According to HSE06+D3(BJ), Zr4Te5S3 in Cm (remark: doubtful: it includes the strain energy of another functional's geometry) has an alloy formation enthalpy from the P63mc parent compounds ZrTe2 and ZrS2 of 18.70 meV atom⁻¹.

According to r2SCAN, Zr4TeS7 in Cm (remark: doubtful: it includes the strain energy of another functional's geometry) has an alloy formation enthalpy from the P63mc parent compounds ZrTe2 and ZrS2 of 6.353 meV atom⁻¹.